Co3Al2Sn2 intermetallic [Immm] was studied in r²SCAN, where its shear modulus equals 79 GPa and its Young's modulus E equals 201 GPa.
hafnium gallium silicide (Hf2GaSi) [Amm2] was studied in r²SCAN, where its calculated E_g equals 0.00 eV.
Within r2SCAN+rVV10, cadmium tin arsenide (CdSn2As2) [R-3m] is found to have an atomic volume of 24.3 Å³/atom.
Within r²SCAN, a (100)-oriented surface of Ti4ZnGa5 intermetallic [P4/m] is found to have a specific surface energy of 1.74 J m-2.
Within r²SCAN, a (301)-oriented surface of titanium cobalt arsenide (Ti10CoAs5) [I422] is found to have a specific surface energy of 1.85 J m-2.
GeS [Cmcm] was studied in AFQMC on cohesion (with the RPA's size correction), where its atomisation energy per atom calculated with AFQMC equals 3.663 eV/atom and its correlation share of E_coh equals 58 %. As measured, GeS (Pnma) has a cohesive energy of 715 kJ/mol (heats of formation).
Y3Ni3Ga8 intermetallic [Cm] was studied in PBEsol, where its atomic volume equals 16.8 Å³/atom.
Within r²SCAN, Ti2Pd2Cu intermetallic [Cmcm] (remark: the magnetic order is undecided) is found to have a magnetic moment per atom of 0.04 μB per atom.
Fe5Ir3 [Cmmm] was studied in r²SCAN, where its largest atomic magnetic moment equals 3.28 μB, its magnetic polarization J equals 2.04 T, its Fermi-level spin polarization magnitude equals 37 % and its ferromagnetic stabilization energy relative to the lowest competing magnetic order equals 115.4 meV per magnetic atom.
Within PBEsol+DMFT at 600 K with a fixed double counting, CoNi5 intermetallic [P4/mmm] is found to have a relative DMFT spectral weight of the magnetic ions at the poorer gap edge (taken as 0 for no gap or a gap set by a wide band) of 0.00 % and a mean persistent Co moment (DMFT) of 1.12 μB.
Within r²SCAN, A15 V3Ge [Pm-3n] (no spin) is found to have a formation energy of -0.38 eV/atom. Measurements on V3Ge (cubic, Pm-3n) find a formation enthalpy of -0.3659 eV/atom (298 K).
Within HSE06, lithium indium chloride (Li5InCl8) [Cmmm] is found to have a calculated smallest valence-to-conduction band separation at the same k-point of 5.38 eV.
mercury beryllium telluride (HgBeTe2) [I-42d] was studied in r²SCAN, where its ρ equals 6.85 g/cm³, its energy relative to competing phases equals 19 meV atom⁻¹ and its cohesive energy E_c equals 2.51 eV/atom.
Within r²SCAN, a (011)-oriented surface of Fe4Ni intermetallic [Fmmm] is found to have a work function φ of 4.38 eV.
Within r²SCAN, Ni3Ir2 intermetallic [R-3m] is found to have a magnetic moment per atom of 0.72 μB per atom.
Within AFQMC on cohesion (with the RPA's size correction), lithium beryllium antimonide (LiBeSb) [P63mc] is found to have an atomisation energy per atom calculated with AFQMC of 3.04 eV/atom and a correlation share of E_coh of 44 %.
iron ludwigite (BFe3O5) [Pbam] was studied in r2SCAN+U, where its shear modulus equals 62.5 GPa and its Young's modulus E equals 167 GPa.
Within derived from AFQMC on cohesion (with the RPA's size correction), LiAlO2 [P41212] is found to have an electron correlation contribution to the cohesive energy of 1.60 eV/atom.
Within HSE06, platinum thorium telluride (PtThTe2) [P3m1] is found to have a calculated E_g of 0.84 eV.
A (131)-oriented surface of scandium nickel silicide (ScNiSi3) [Cmmm] (non-spin-polarized) was studied in r²SCAN, where its work function φ equals 4.40 eV.
A (100)-oriented surface of calcium aluminum oxide (Ca3Al2O6) [I4/mmm] was studied in r²SCAN, where its specific surface energy equals 1.12 J m-2.
Mg14AlBi intermetallic [P-6m2] was studied in r²SCAN, where its magnetic moment per atom equals 0.00 μB per atom.
A (10-17)-oriented surface of calcium aluminum silicide (Ca2Al3Si) [R-3m] was studied in r²SCAN, where its specific surface energy equals 0.90 J m-2.
Within r2SCAN+rVV10, K4P2O6·4H2O [P21/c] is found to have a magnetic moment per atom of 0.00 μB per atom.
Within r²SCAN, Cr3La2MoO12Sr2 [C2/m] is found to have a formation energy of -2.97 eV/atom.
Within r²SCAN, trigonal LiNbO3 is found to have a magnetic moment per atom of 0.00 μB per atom.
Within HSE06, platinum tin telluride (PtSnTe) [P213] is found to have an atomic volume of 23.0 Å³/atom.
Within r²SCAN, a (01-18)-oriented surface of Mg3Rh4Pb intermetallic [R-3m] is found to have a work function φ of 4.25 eV.
A (1-10)-oriented surface of gadolinium copper oxide (Gd3CuO6) [P-1] was studied in r²SCAN, where its specific surface energy equals 0.91 J m-2.
manganese cobalt copper germanide (MnCoCuGe2) [Pmma] was studied in r²SCAN, where its shear modulus equals 73 GPa and its Young's modulus E equals 186 GPa.
La3AlO6 [Cmc21] was studied in derived from the RPA on formation and cohesion (on r2SCAN's orbitals), where its RPA-calculated energy of formation per atom of oxygen equals -5.97 eV.
MgMn2SnO6 [R3] was studied in r2SCAN+U, where its magnetic moment per atom equals 0.80 μB per atom.